At the DFT-r2SCAN level, tetragonal Y2MgNi2(100) (P4/mbm) (no spin) shows a surface energy of 1.3 J/m2.

According to DFT-r2SCAN, the (010) surface of Bi4MgO9 (P2/c) has a surface energy of 0.5 J/m2.